Calculated properties

cubic silicon carbide (F-43m), P_C substitutional defect at a 90° Shockley partial with C core, Burgers vector 1/6⟨112⟩, line along ⟨110⟩, glide plane (111), core structure: glide set, with the double-period reconstruction, one defect per 12.3 Å of line
functional: HSE06 on r2SCAN geometries
remark: not checked against measurements
most stable charge state (at the core, Fermi level at mid-gap): 1 e
most stable charge state (in the bulk, Fermi level at mid-gap): 1 e